{"formula": "a Si dangling bond (backed by two Si and one Ge) with B in place of the Si near the interface of SiO2 on Si0.5Ge0.5(001) strained to Si", "case": "0.8 Å into the Si0.5Ge0.5 from interface 2", "xc": "r2SCAN meta-GGA", "remark": "one site in one model; the same calculation in HSE06 missed its lab check", "transition level above valence band of Si0.5Ge0.5 (0/-1) [eV]": 0.14}